First-principles data

| crystal | case | method | rise of the Ru (at 111.2 fs) [Å] | rise of the Ru (at 144.2 fs) [Å] | rise of the Ru (at 186.2 fs) [Å] |
|---|---|---|---|---|---|
| ruthenium (0001) (clean starting surface, added oxygen coverage 5.3 nm⁻²) | recoil ejection of Ru from the surface, Ru kicked along the outward surface normal with 11.19 eV, bonded by 9 Ru-Ru and 2 Ru-O bonds, 1.21 Å beneath the topmost atom, 0.76 nm² supercell, T = 0 K, single trajectory | r2SCAN molecular dynamics | 3.52 | 4.03 | 4.52 |